## TiAgF6 (P-1)
r²SCAN results
hole effective mass at 42° from the normal to the ac plane: 4.5 m_e
hole effective mass at 27° from the c* axis: 16 m_e
hole effective mass at 23 degrees from the crystallographic a direction: 23 m_e